formula & symmetry & case & functional & heat of formation [eV atom⁻¹] & lab value \\
\hline
Ni3Pt & P63/mmc & - & DFT (r2SCAN) & -0.06 & - \\
HfAl2Si & I4/mmm & - & DFT (r2SCAN) & -0.40 & - \\
Pd3B & P6_322 & - & DFT (r2SCAN) & -0.25 & - \\
BaCu2O4 & I4_1/a & - & r2SCAN+U & -1.38 & - \\
BiAs & Pnma & - & r2SCAN+rVV10 & 0.00 & - \\
SrLaPt6P2 & P4mm & - & DFT (r2SCAN) & -1.03 & - \\
Ta3Ir4Ga & C2/m & - & DFT-LDA & -0.54 & - \\
Y2NiSiCl2 & P3m1 & - & r2SCAN+rVV10 & -1.72 & - \\
Ta15W48Cu & Im-3m & spin-paired calculation & DFT (r2SCAN) & -0.05 & - \\
Ba2WRe2O12 & P2_1 & - & DFT (r2SCAN) & -2.39 & - \\
Fe2TiO4 & Fd-3m & - & hybrid DFT (HSE06) & -2.28 & formation enthalpy = -1497.4 kJ/mol (ulvospinel, 298.15 K) \\
YZrGa4 & I-4m2 & - & DFT (r2SCAN) & -0.57 & - \\
Na3CdOF3 & P4/mmm & - & DFT (r2SCAN) & -2.49 & - \\
Zr2AlC MAX phase & P63/mmc & - & DFT (r2SCAN) & -0.74 & - \\
Cs6KBi3F20 & Fmm2 & - & r2SCAN+rVV10 & -2.66 & - \\
ScGa15N16 & I-43m & - & DFT (r2SCAN) & -0.70 & - \\
Ge11Se20F4 & P-4 & - & r2SCAN+rVV10 & -0.61 & - \\
La3Pt3Bi4 & I-43d & - & r2SCAN+rVV10 & -1.02 & - \\
MgTa2O6 & R3 & - & DFT (r2SCAN) & -3.09 & - \\
Li18CaMg2Hf6Zr6N24 & C2/m & - & DFT (r2SCAN) & -1.37 & - \\
CuFe2O4 & P4122 & - & DFT (r2SCAN) & -1.39 & CuFe2O4 (phase not stated): formation enthalpy = -966.5 kJ/mol (298 K) \\
ScPtP & P-62m & - & DFT (r2SCAN) & -1.33 & - \\
Ti3WGe4Sb4 & P4/nmm & - & DFT (r2SCAN) & -0.27 & - \\
BiCuSe2 & P3m1 & - & r2SCAN+rVV10 & -0.23 & BiCuSe2 (phase not stated): formation enthalpy = -105.9 kJ/mol, or -0.2744 eV/atom (298 K, EMF) \\